DFT results

formula; symmetry; system; functional; remark; binding energy of interstitial hydrogen to the vacancy excluding ZPE (positive for attraction) [eV]; E_bind(H_i–vacancy) incl. ZPE (attraction positive) [eV]
WSi2; I4/mmm, No. 139; one H atom captured by the Si monovacancy, H coordinated by 1 W and 4 Si; DFT-r2SCAN; not checked against measurements; 1.76; 1.82